Computed values

At the a dielectric-dependent hybrid + SOC level, BiSc0.75Y0.25O3/La0.5Bi0.5ScO3 on CaZr0.75Ti0.25O3(001) shows a hole barrier from the first layer into the second of 0.119 eV, a calculated first layer's gap of 3.616 eV and a calculated second layer's gap of 3.789 eV.
According to a dielectric-dependent hybrid + SOC, the Ba0.5Sr0.5Hf0.75Sn0.25O3/Sr0.5Ba0.5HfO3 heterojunction grown on Sr0.5Ba0.5HfO3(001) has a hole barrier from the first layer into the second of -0.062 eV, a calculated first layer's gap of 6.394 eV and a calculated second layer's gap of 6.000 eV.
At the HSE06 + SOC level, the Ga0.6875Al0.3125As/Zn0.5Cd0.5S0.5625Se0.4375 heterojunction grown on GaAs(110) shows a hole barrier from the first layer into the second of 1.023 eV, a calculated first layer's gap of 1.719 eV and a calculated second layer's gap of 2.154 eV.
According to a dielectric-dependent hybrid + SOC, SrSnO3/KTaO3 on SrSnO3(001) has a hole barrier from the first layer into the second of -0.499 eV, a calculated first layer's gap of 4.281 eV and a calculated second layer's gap of 3.658 eV.